First-principles data

Q: What does rev-vdW-DF2//r2SCAN+rVV10 give for the reaction N-H* + N-Zr(NMe2)3* → (N)2Zr(NMe2)2* + HNMe2 (later ligand exchange; following N-H* + Zr(NMe2)4 → N-Zr(NMe2)3* + HNMe2; the grafted Zr is bonded to one NH and one NH2 of the surface) on β-Si3N4(0001) with 6.0 NH2 and 6.0 NH per nm² (1.50 nm² cell) (remark: not checked against measurements)?
A: The reaction energy to separated products at the most favourable site found is 0.35 eV.

Task: estimate the DD-PBE0 on HSE06 geometries result for the Be-As pair (Be_Ga–As_N) in wurtzite GaN (charge 0, spin 1/2, about Cs symmetry, nucleus: Ga with 3 N at 1.92 to 1.94 Å and 1 As at 2.30 Å, 2.3 Å from the atom with the most spin, mean of 2 alike).
Answer: CQ(⁶⁹Ga) 9.99 MHz and integrated spin magnetization in the atom's Voronoi volume 0.018 electrons

Q: What does r2SCAN with half a core hole give for an O atom (neighbours Ga at 1.81 Å (which has 4 O), Ga at 1.86 Å (4 O)) in a-In–Ga–Zn–O with cation ratio In:Ga:Zn = 1:2:1 (defect-free, quenched sample 8, 1 eV broadening, energy scale calibrated to ZnO's measured peak) (remark: not checked against measurements; a learned potential made the glass)?
A: The oxygen K-edge photoabsorption cross section at peak 1 of 4 is 0.96 Mb, the oxygen K-edge photoabsorption cross section at peak 2 of 4 is 1.01 Mb, the oxygen K-edge X-ray absorption cross section at peak 3 of 4 is 1.11 Mb and the cross section at the 4th of 4 maxima in the O K-edge XANES is 0.45 Mb.

Q: What does r2SCAN ΔSCF on r2SCAN+rVV10 geometries give for an N atom (in C2H6N; bonded to 2 C, and to 2 Ta of the surface) of the adsorbed product of the step Hf(NMe2)4 → Hf(NMe2)3* + NMe2* on bare Ta(110) (coverage 0.81 per nm²) (remark: not checked against measurements; the product may have lower forms)?
A: The vacuum-referenced N 1s binding-energy shift (work function of the adsorbate-free surface added) vs. N bonded to 2 C and Hf in gas-phase tetrakis(dimethylamino)hafnium is 0.52 eV, the initial-state contribution to ΔEB(N 1s), referred to the vacuum level by adding the adsorbate-free slab's work function, relative to the N site with one Hf and 2 C neighbors in Hf[N(CH3)2]4(g) is 2.75 eV and the final-state (screening) part of the N 1s shift (relative to N bonded to 2 C and Hf in gaseous Hf(NMe2)4, after adding the adsorbate-free surface's work function) is -2.23 eV.

Q: What does RPBE//rev-vdW-DF2 give for AlH(CH3)2* → AlH(CH3)* + CH3* on Al/Rh-terminated RhAl(110) with 15.8 Rh/nm² preadsorbed (1.01 nm² cell) (remark: a bond is so stretched that an adsorbate may be little more than its pieces; a pose with a barely broken bond is lower; an adsorbed state may be short-lived; the barrier may be far too high, as the top wasn't joined to the reactant; no saddle, as the path falls straight to the products)?
A: The highest energy on the proposed pathway, referenced to products adsorbed on separate slabs is 0.59 eV.

Q: What does r2SCAN meta-GGA give for an O atom (bonded to 3 Ga; 3.11 Å from the defect) at interstitial H (charge -1; as a hydroxyl; nearest metals Ga at 2.4 Å, Ga at 2.6 Å, Ga at 2.7 Å, Zn at 3.0 Å and Ga at 3.2 Å) in amorphous Ga-Zn mixed oxide with a molar Ga-to-Zn ratio of 5:1 (remark: such values missed their lab check; a learned potential made the glass; metals trap two of the electrons)?
A: The C_Q(¹⁷O) is 4.93 MHz and the EFG asymmetry parameter η is 0.58.

Task: estimate the RPBE ΔSCF on r2SCAN+rVV10 geometries result for a C atom (bonded to H, O and 2 C; one of 4 alike) of intact adsorbed Ti(OiPr)4 on clean, distorted cubic TaN(100) surface (coverage 0.65 per nm²) (remark: not checked against measurements; the thin slab distorts; the surface is metastable, as it has a lower form; the slab is probably too thin, so it may be 0.4 eV off; the hole is probably overscreened in this small cell).
Answer: core-level C 1s binding-energy shift (relative to C bonded to H, O and 2 C in gaseous Ti(OiPr)4, after adding the adsorbate-free surface's work function) -1.15 eV

Task: estimate the r2SCAN ΔSCF result for an In atom (with a share of the trapped electrons; neighbours O at 2.14, 2.21, 2.22 and 2.36 Å; H at 1.96 Å; nearest metal Zn at 2.80 Å; 1.93 Å from the defect) at an O vacancy with one H 2.2 Å away (charge -1; as H on metal; the missing O was bonded to 2 In and 1 Ga; the metals nearest to the vacant site are In at 1.4 Å, In at 1.9 Å, Ga at 2.9 Å, Zn at 3.0 Å and Ga at 3.1 Å) in reduced-density amorphous InGaZnO4 (ρ = 5.53 g cm⁻³) (remark: not checked against measurements; a learned potential made the glass; it may ionize in a larger cell; metals trap two of the electrons, and in HSE06 such forms are almost never as stable as charge +1; without the cell's charged background, about 0.2 eV higher per unit of positive charge).
Answer: In 3d BE shift vs. mean In BE of the defect-free film -0.43 eV

Task: estimate the PBEsol + non-self-consistent spin-orbit coupling on rescaled r2SCAN geometries result for an isolated 0.45 nm thick (0001) slab of Re (P6_3/mmc, no. 194) (2 atomic layers, 300 K, current along [11-20]) (remark: not checked against measurements).
Answer: ballistic conductance per unit width 8.53 G₀/nm, specific ballistic conductance Gb/A 1.49 ×10¹⁵ S/m², ballistic conductance per unit area normalised by its bulk value 1.53 and conductivity normalised by its bulk value at the same constant τ 1.39

Q: What does ωB97M-V//ωB97X-D3(BJ) give for gaseous Mo(OSiH3)Cl4?
A: The ground-state spin multiplicity is 2.

Task: estimate the harmonic transition-state theory on optB88-vdW//rev-vdW-DF2 result for SiH3Cl* scission to SiH2Cl* + H* on Si-terminated PtSi (011) (axis convention b < a < c) precovered by 17.7 Pt nm⁻² (1.58 nm² cell) (remark: the same calculation in rev-vdW-DF2 missed its lab check on clean surfaces' barriers; the path may rise further; only an estimate, as no saddle converged; further bonds break past the saddle).
Answer: log10 of the reactive sticking probability at 300 °C 0.0

Task: estimate the G0W0@ωB97X-D3(BJ)//ωB97X-D3(BJ) result for gaseous ZrF4(NHMe2) (name: (dimethylamine)tetrafluorozirconium) (remark: not checked against measurements).
Answer: binding energy of occupied level 7, counted from the highest, with levels of like energy grouped 15.0 eV, binding energy of occupied level 8, counted from the highest, with levels of like energy grouped 15.0 eV, binding energy of occupied level 9, counted from the highest, with levels of like energy grouped 15.2 eV, binding energy of occupied level 10, counted from the highest, with levels of like energy grouped 15.6 eV, binding energy of occupied level 11, counted from the highest, with levels of like energy grouped 16.5 eV and binding energy of occupied level 12, counted from the highest, with levels of like energy grouped 17.1 eV

Task: estimate the G0W0@ωB97X-D3(BJ)//ωB97X-D3(BJ) result for gaseous Ni(C2H4)(CO)3 (name: tricarbonyl(ethylene)nickel) (remark: not checked against measurements).
Answer: binding energy of occupied level 7, counted from the highest, with levels of like energy grouped 14.7 eV, binding energy of occupied level 8, counted from the highest, with levels of like energy grouped 14.9 eV, binding energy of occupied level 9, counted from the highest, with levels of like energy grouped 15.9 eV, binding energy of occupied level 10, counted from the highest, with levels of like energy grouped 16.2 eV, binding energy of occupied level 11, counted from the highest, with levels of like energy grouped 16.5 eV and binding energy of occupied level 12, counted from the highest, with levels of like energy grouped 18.9 eV

Task: estimate the r2SCAN meta-GGA result for interstitial H in amorphous In-Sb oxide (In:Sb = 5:1) (charge -1, as a hydroxyl whose O is bonded to In at 2.09 Å, In at 2.09 Å, In at 2.53 Å, with the next O 1.43 Å from H) (remark: a learned potential made the glass; this method's wavenumbers just missed their lab check).
Answer: O-H stretching frequency in the harmonic approximation 2368 1/cm, O–H bond length 1.034 Å and Bader charge on H 0.62 e

Task: estimate the HSE06 hybrid DFT result for the N-F pair (N_O–F_O) in anatase TiO2 (charge +1, spin 1/2, about Cs symmetry, nucleus: Ti with 4 O at 1.85 to 1.93 Å, 1 N at 2.00 Å and 1 F at 2.26 Å, 2.0 Å from the atom with the most spin) (remark: this charge is never the stable one).
Answer: smallest-magnitude principal value of the ⁴⁷Ti hyperfine tensor 4.60 MHz, ⁴⁷Ti hyperfine matrix eigenvalue with the second-largest absolute value 4.72 MHz, ⁴⁷Ti hyperfine matrix eigenvalue with the largest absolute value 5.42 MHz and core spin-polarisation contribution to the ⁴⁷Ti Fermi contact term -1.48 MHz

Q: What does DLPNO-CCSD(T)/CBS//B3LYP-D4 plus ωB97M-V/SMD solvation give for the reaction H3PO4 + Si(OH)3(OGeF3) → P(O)(OH)2(OGeF3) + Si(OH)4 in aqueous solution (undissociated molecules at 1 mol/L in pure water, no explicit solvent) (remark: checked against only a few measurements)?
A: The change in Gibbs energy on reaction at 25 °C is 17.2 kJ mol⁻¹.